Relaxed structures from a DFT study of a Si vacancy near the interface of nitrided SiO2 on the polar faces of 4H-SiC

They can include metastable forms and reference structures, such as a clean host or a free molecule. Learned potentials proposed many of the starting structures, and made any amorphous part.

A periodic cell (C166H6N26O124Si243, charge -2), relaxed in HSE06:
565
Lattice="10.6704 11.089 0 -11.524 11.089 0 -0.4669 -0.38 26.8402" pbc="T T T"
C -3.556 11.734 0.587
C 7.566 11.753 0.565
C 3.264 7.276 0.715
C 0.181 7.928 0.705
C 1.6 13.097 0.729
C -0.96 2.892 0.84
C -4.818 6.517 0.787
N 8.044 8.627 0.788
C -9.472 13.181 0.768
C -1.422 13.966 0.825
C 0.793 16.021 0.83
C -5.272 17.516 0.767
C 2.683 18.447 0.752
C 1.191 5.056 0.902
N -2.742 8.761 0.93
N -5.705 9.562 0.927
N 5.324 9.565 0.889
N -0.57 10.939 0.932
N -1.874 5.803 1.044
N 2.42 10.226 0.97
N -8.58 10.368 1.021
N -6.508 12.475 0.982
N 4.569 12.457 0.951
N -4.463 14.649 1.002
N 6.658 14.685 1.003
N -7.36 15.357 1.01
N 3.747 15.371 0.995
N -2.385 16.81 0.995
N -0.829 22.04 1.109
Si 7.092 9.903 1.219
Si -0.658 17.211 1.162
Si 5.02 7.843 1.286
Si -6.173 7.868 1.325
Si -1.069 9.262 1.328
Si -4.014 9.975 1.308
Si -1.814 12.182 1.343
Si -3.085 7.056 1.436
Si 1.976 8.53 1.351
Si 4.117 10.742 1.385
Si -6.939 10.781 1.431
Si 1.137 11.381 1.387
Si 9.339 12.125 1.356
Si -4.851 12.969 1.396
Si 6.262 12.96 1.365
Si -7.765 13.68 1.414
Si 3.328 13.669 1.381
Si 0.329 14.349 1.434
Si -2.798 15.179 1.447
Si 2.466 16.619 1.429
Si -3.566 18.159 1.356
Si 0.765 3.323 1.463
Si -2.33 4.101 1.462
Si 2.929 5.509 1.451
Si -0.184 6.236 1.496
Si -9.881 11.46 1.517
Si -5.715 15.834 1.455
Si 5.393 15.854 1.46
Si 1.297 19.942 1.531
C -0.479 20.779 1.835
C -0.526 17.441 3.108
C -6.113 7.779 3.238
C 5 7.772 3.208
C 1.989 8.49 3.249
C -0.975 9.227 3.238
C -3.964 10.017 3.23
C 7.141 10.032 3.184
C -1.843 12.206 3.244
C -1.273 20.43 3.152
C 0.749 3.353 3.329
C -2.27 4.081 3.329
C 2.884 5.568 3.321
C -0.128 6.288 3.346
C -3.127 7.047 3.309
C 4.134 10.735 3.274
C -6.924 10.754 3.321
C 1.144 11.462 3.274
C 9.271 12.233 3.25
C -4.797 12.94 3.286
C 6.282 12.94 3.259
C -7.781 13.701 3.31
C 3.279 13.679 3.275
C 0.314 14.415 3.295
C -2.693 15.163 3.31
C -5.657 15.919 3.322
C 5.419 15.914 3.325
C 2.441 16.659 3.298
C -3.528 18.145 3.259
C -9.874 11.569 3.391
C 1.603 19.647 3.353
Si 6.725 8.303 3.831
Si 8.872 10.482 3.797
Si -0.972 15.696 3.84
Si -1.795 18.688 3.761
Si 0.318 1.63 3.932
Si 2.463 3.835 3.939
Si -0.553 4.562 3.942
Si -3.548 5.319 3.937
Si 4.595 6.068 3.911
Si 1.59 6.784 3.924
Si -1.415 7.531 3.925
Si -4.406 8.289 3.884
Si -7.37 9.028 3.917
Si 3.717 9.002 3.867
Si 0.721 9.731 3.889
Si -10.323 9.827 3.924
Si -2.258 10.475 3.872
Si -5.228 11.231 3.923
Si 5.864 11.216 3.874
Si 2.858 11.956 3.903
Si -0.133 12.692 3.898
Si -3.105 13.441 3.913
Si 7.981 13.43 3.901
Si -6.074 14.191 3.926
Si 4.998 14.171 3.905
Si 2.02 14.926 3.907
Si -3.947 16.437 3.91
Si 4.142 17.156 3.912
Si 1.159 17.917 3.859
Si -8.189 11.998 3.971
C 8.854 10.476 5.734
C -0.964 15.691 5.75
C -1.809 18.655 5.711
C 0.304 1.623 5.821
C 2.456 3.839 5.825
C -0.547 4.572 5.824
C -3.541 5.322 5.819
C 4.587 6.067 5.803
C 1.59 6.792 5.815
C -1.409 7.536 5.812
C -4.397 8.281 5.795
C 6.702 8.286 5.758
C -7.364 9.017 5.821
C 3.714 9.004 5.78
C 0.729 9.736 5.787
C -2.254 10.478 5.777
C -5.228 11.232 5.822
C 5.853 11.227 5.785
C 2.863 11.964 5.798
C -0.125 12.701 5.788
C -3.098 13.445 5.803
C 7.986 13.438 5.798
C -6.074 14.192 5.816
C 5.005 14.181 5.797
C 2.023 14.928 5.794
C -3.955 16.425 5.798
C 4.152 17.156 5.803
C 1.158 17.89 5.775
C 0.328 20.857 5.831
C -8.2 11.981 5.854
Si 0.741 3.342 6.426
Si -2.264 4.08 6.411
Si 2.886 5.568 6.421
Si -0.125 6.305 6.418
Si -3.117 7.047 6.427
Si -6.097 7.785 6.433
Si 5.009 7.789 6.407
Si 2.015 8.514 6.424
Si -0.975 9.256 6.42
Si -3.959 9.996 6.423
Si 7.145 9.998 6.382
Si -6.936 10.737 6.448
Si 4.148 10.73 6.405
Si -9.925 11.477 6.427
Si 1.157 11.463 6.398
Si -1.828 12.201 6.4
Si 9.268 12.192 6.389
Si 6.282 12.945 6.413
Si -4.802 12.957 6.432
Si -7.777 13.704 6.438
Si 3.3 13.693 6.405
Si 0.307 14.443 6.381
Si -2.675 15.192 6.38
Si -5.654 15.926 6.419
Si 5.421 15.912 6.421
Si 2.441 16.663 6.398
Si -0.551 17.421 6.367
Si -3.518 18.159 6.37
Si 1.589 19.614 6.422
Si -1.384 20.359 6.387
C -1.405 1.103 8.277
C 0.744 3.345 8.31
C -2.267 4.09 8.287
C -5.248 4.823 8.314
C 2.887 5.57 8.304
C -0.128 6.312 8.298
C -3.111 7.044 8.323
C -6.097 7.777 8.327
C 5.001 7.784 8.307
C -9.081 8.512 8.331
C 2.011 8.515 8.326
C -0.973 9.261 8.316
C -3.963 9.994 8.319
C 7.135 9.999 8.292
C -6.945 10.732 8.342
C 4.143 10.73 8.309
C -9.928 11.467 8.308
C 1.16 11.457 8.281
C -1.829 12.195 8.28
C -4.808 12.958 8.323
C 6.281 12.953 8.308
C -7.778 13.706 8.316
C 3.307 13.697 8.288
C 0.308 14.437 8.274
C -2.684 15.188 8.264
C -5.664 15.921 8.313
C 2.452 16.658 8.287
C -0.558 17.411 8.262
C -3.527 18.146 8.286
C -1.399 20.353 8.299
Si -1 2.837 8.864
Si -3.964 3.593 8.931
Si 1.173 5.102 8.894
Si -1.824 5.804 8.934
Si -4.821 6.545 8.947
Si -2.679 8.772 8.944
Si 5.43 9.501 8.933
Si 2.435 10.24 8.948
Si -11.634 10.986 8.93
Si -0.539 10.986 8.933
Si -3.531 11.721 8.937
Si 7.564 11.719 8.925
Si 4.572 12.458 8.93
Si -9.478 13.177 8.9
Si 1.608 13.175 8.872
Si -1.427 13.935 8.852
Si -4.38 14.692 8.927
Si 3.716 15.421 8.938
Si 0.736 16.196 8.868
Si -2.248 16.906 8.909
Si -5.235 17.647 8.927
Si -0.13 19.117 8.938
Si -3.102 19.868 8.922
Si -7.806 7.281 8.956
Si 3.299 7.286 8.952
Si 0.299 8.024 8.952
Si -5.67 9.494 8.958
Si -8.661 10.238 8.961
Si -6.517 12.463 8.952
Si -7.367 15.428 8.954
C -1.008 2.837 10.716
C 1.619 13.161 10.736
C -1.436 13.929 10.705
C 0.74 16.203 10.737
C -3.957 3.6 10.829
C 1.172 5.114 10.757
C -1.82 5.802 10.838
C -4.818 6.545 10.845
C -2.678 8.78 10.838
C 5.418 9.489 10.839
C -11.629 10.995 10.841
C -0.532 10.995 10.839
C -3.531 11.725 10.835
C 7.564 11.725 10.827
C -6.525 12.46 10.846
C 4.567 12.458 10.829
C -9.47 13.163 10.761
C -4.378 14.693 10.827
C -2.247 16.896 10.82
C -5.239 17.641 10.831
C -3.105 19.873 10.825
C -7.813 7.271 10.866
C 3.286 7.276 10.863
C 0.284 8.021 10.863
C -5.678 9.484 10.858
C -8.669 10.23 10.875
C 2.426 10.233 10.862
C -7.368 15.426 10.864
C 3.721 15.421 10.852
C -0.144 19.11 10.855
Si 0.736 3.339 11.141
Si 0.307 14.43 11.128
Si -1.386 1.145 11.43
Si -2.229 4.064 11.432
Si -3.103 7.048 11.433
Si 7.123 10.003 11.442
Si -1.811 12.239 11.428
Si -4.817 12.969 11.437
Si 6.275 12.964 11.431
Si 3.278 13.693 11.449
Si -2.652 15.16 11.425
Si -3.526 18.143 11.423
Si -5.231 4.822 11.473
Si 2.851 5.548 11.49
Si -0.116 6.279 11.487
Si -6.108 7.751 11.494
Si 4.993 7.757 11.483
Si -9.11 8.496 11.484
Si 1.989 8.499 11.482
Si -0.975 9.284 11.472
Si -3.973 10.002 11.454
Si -6.953 10.728 11.464
Si 4.143 10.729 11.451
Si -9.93 11.487 11.501
Si 1.166 11.489 11.491
Si -7.813 13.697 11.465
Si -5.649 15.92 11.472
Si 2.417 16.633 11.481
Si -0.545 17.371 11.475
Si -1.403 20.373 11.467
C 0.735 3.333 12.866
C 0.31 14.422 12.854
C -1.369 1.174 13.331
C -3.097 7.061 13.298
C -3.985 10.013 13.341
C 7.111 10.013 13.331
C 4.136 10.713 13.344
C -1.794 12.265 13.329
C -4.836 12.979 13.308
C 6.257 12.975 13.303
C -2.616 15.143 13.347
C -3.52 18.152 13.292
C -2.193 4.051 13.353
C -5.192 4.832 13.391
C 2.826 5.506 13.43
C -0.127 6.255 13.443
C -6.128 7.721 13.418
C 4.972 7.724 13.411
C -9.129 8.484 13.373
C 1.968 8.487 13.37
C -0.984 9.316 13.383
C -6.958 10.714 13.356
C -7.833 13.707 13.374
C 3.261 13.703 13.361
C -5.612 15.926 13.391
C 2.396 16.592 13.424
C -0.554 17.343 13.435
C -1.411 20.404 13.383
C -9.931 11.509 13.494
C 1.165 11.51 13.483
Si 0.359 1.844 13.887
Si -2.691 2.359 13.916
Si 2.211 3.74 13.881
Si -0.374 4.385 13.892
Si -3.432 5.333 13.915
Si -1.419 7.586 13.949
Si -7.414 8.983 13.928
Si 3.684 8.984 13.923
Si -2.292 10.56 13.938
Si 8.802 10.558 13.937
Si -5.266 11.255 13.94
Si 5.827 11.252 13.933
Si -0.067 12.934 13.878
Si -3.113 13.452 13.917
Si 1.784 14.827 13.871
Si -0.798 15.474 13.881
Si -3.853 16.426 13.914
Si -1.844 18.674 13.95
Si -4.396 8.266 13.965
Si 6.703 8.267 13.957
Si -8.188 11.982 14.002
Si 2.907 11.98 13.992
Si -6.098 14.222 13.985
Si 4.993 14.216 13.981
Si -6.547 5.96 14.051
Si 4.556 5.964 14.051
Si 1.567 6.735 14.082
Si -10.378 9.745 14.063
Si 0.718 9.748 14.059
Si 1.137 17.82 14.081
C 0.733 3.303 15.179
C 0.308 14.392 15.168
H -4.379 8.262 15.446
H 6.721 8.264 15.438
O -3.139 5.458 15.529
O 3.482 8.94 15.547
O -3.554 16.547 15.528
O -2.715 2.193 15.556
O -7.614 8.936 15.552
O -2.544 10.749 15.573
O 8.542 10.743 15.571
O -7.881 12.064 15.626
O 3.208 12.059 15.617
O -3.131 13.286 15.559
O 4.552 5.673 15.694
N -1.592 7.782 15.662
N -5.22 11.508 15.682
N 5.866 11.503 15.677
N -6.145 14.197 15.749
N 4.94 14.19 15.745
O 4.114 16.756 15.692
N -2.013 18.867 15.666
N 0.733 9.433 15.806
N 0.311 20.515 15.81
N 1.628 6.801 15.865
N 1.198 17.88 15.866
Si 7.486 11.847 16.179
Si -3.6 11.852 16.183
H 0.717 3.275 16.267
Si -8.97 8.432 16.283
Si 2.125 8.445 16.282
Si -6.464 12.56 16.283
Si 4.622 12.554 16.281
H 0.292 14.363 16.255
Si -2.11 6.327 16.422
Si -2.529 17.412 16.429
O -0.741 5.453 16.696
Si -0.621 8.781 16.686
Si -6.507 15.583 16.731
Si 4.579 15.577 16.728
O -1.161 16.537 16.711
Si -1.042 19.868 16.692
Si 0.603 6.266 17.179
Si 0.183 17.352 17.194
O -4.975 5.168 17.699
O -2.881 6.772 17.74
O 0.023 7.693 17.717
O -5.396 16.263 17.707
O -3.3 17.855 17.749
O -0.401 18.78 17.724
O -8.521 8.419 17.814
O 2.567 8.457 17.814
O -1.326 9.697 17.816
O -3.611 11.959 17.764
O 7.469 11.961 17.758
O -7.591 15.015 17.841
O 3.497 15.012 17.842
O -1.738 20.796 17.818
O -6.615 12.604 17.898
O 4.463 12.6 17.897
Si -4.227 6.345 18.509
Si -4.642 17.43 18.526
O 1.133 5.662 18.611
O 0.717 16.757 18.633
O -5.152 7.666 18.669
O 5.965 7.665 18.698
O 0.274 0.671 18.83
O -0.15 11.737 18.818
Si -7.521 13.666 18.751
Si 3.561 13.663 18.755
O -9.006 13.068 18.948
O 2.075 13.069 18.957
Si -1.088 10.468 19.21
Si 10.009 10.485 19.212
Si -8.644 8.851 19.348
O -5.072 10.325 19.297
O 6.018 10.33 19.3
Si -3.907 11.46 19.262
Si 7.18 11.466 19.258
Si 2.456 8.856 19.358
O -9.041 10.416 19.356
O 2.069 10.424 19.409
Si -9.804 11.829 19.564
Si 1.28 11.829 19.577
Si -5.571 8.827 19.719
Si 5.531 8.832 19.737
O -2.53 10.825 19.768
O 8.562 10.837 19.756
O -3.669 5.811 19.918
O -4.089 16.882 19.933
Si 0.66 6.376 20.034
O -7.16 8.775 19.969
O 3.94 8.761 19.972
O -0.978 6.212 20.131
O 1.419 7.833 20.082
O -4.115 12.796 20.137
O 6.966 12.807 20.125
O -1.409 17.287 20.107
Si 0.226 17.475 20.053
O 0.991 18.929 20.09
O -6.901 13.851 20.22
O 4.168 13.852 20.229
O -0.383 9.818 20.554
O -0.815 20.926 20.559
O -2.199 3.875 20.834
Si -2.316 5.503 20.752
Si -2.73 16.578 20.761
O -2.614 14.948 20.861
O -4.882 8.43 21.114
O 6.214 8.463 21.14
O -10.093 11.957 21.161
O 0.948 11.971 21.169
Si -3.209 2.699 21.327
Si -3.619 13.765 21.349
O 1.159 5.663 21.4
O 0.677 16.804 21.46
Si -6.407 13.671 21.748
Si -10.903 10.701 21.831
Si 0.191 10.679 21.832
Si 4.679 13.689 21.755
O -4.99 14.446 21.896
O 6.091 14.477 21.871
O -3.515 10.389 22.143
O 7.622 10.41 22.146
O -2.577 6.078 22.227
O -6.072 12.141 22.177
O 5.015 12.162 22.187
O -2.943 17.172 22.235
O -2.496 1.838 22.493
Si -4.51 9.174 22.483
Si 6.629 9.198 22.503
O -2.9 12.883 22.505
O -0.585 0.114 22.747
O -7.563 14.167 22.736
O -9.883 9.923 22.814
O 1.264 9.925 22.779
O -1.028 11.102 22.776
O 3.543 14.2 22.764
Si 1.263 5.748 23.011
Si -2.586 11.373 23.013
Si 8.526 11.428 23.006
Si 0.827 16.881 23.069
O -5.816 9.767 23.211
O 5.349 9.808 23.262
O -3.78 8.127 23.423
O 7.373 8.136 23.41
O 1.808 4.323 23.502
Si -3.403 6.573 23.506
O 2.311 6.88 23.468
Si -6.267 11.278 23.535
O 1.388 15.447 23.517
Si -3.784 17.671 23.507
O 1.894 18.011 23.49
Si 4.876 11.315 23.565
O -4.752 5.702 23.705
O -5.127 16.785 23.674
O -0.123 6.076 23.762
O -7.831 11.295 23.828
O 3.311 11.28 23.876
O -0.501 17.208 23.918
Si 3.162 3.632 24.021
Si 2.725 14.737 24.043
Si 2.044 10.337 24.15
Si -9.096 10.37 24.171
O -2.95 11.012 24.564
O 8.186 11.091 24.559
O 4.17 4.672 24.721
O 4.57 7.291 24.661
Si 5.279 5.84 24.825
O -2.482 6.508 24.807
O -6.569 7.307 24.753
Si -8.164 7.535 24.85
Si 2.979 7.49 24.8
O -5.422 11.843 24.81
O 5.726 11.943 24.802
O 3.722 15.763 24.793
O -2.888 17.6 24.82
Si -5.854 5.859 24.87
O 2.553 9.024 24.904
O -8.557 9.077 24.933
Si -0.998 6.021 25.127
O -10.021 11.239 25.147
O 1.093 11.186 25.124
O -8.877 13.615 25.073
O 2.17 13.607 25.056
O -0.517 13.137 25.244
Si -1.474 16.984 25.199
O -0.033 2.172 25.256
O -2.808 2.333 25.375
O -3.301 13.328 25.378
O -1.667 15.388 25.364
O -1.147 4.45 25.507
Si -3.963 11.84 25.549
Si 7.189 11.921 25.556
Si 1.437 1.656 25.742
Si 0.982 12.694 25.701
Si -1.841 13.871 25.845
Si -1.358 2.883 25.874
O 2.529 6.696 26.142
O -0.331 7.124 26.147
O -5.031 5.863 26.247
O -5.474 16.888 26.22
O 1.997 17.862 26.18
H 0.436 15.587 26.584
O -0.952 17.685 26.574
H 0.767 4.678 26.653
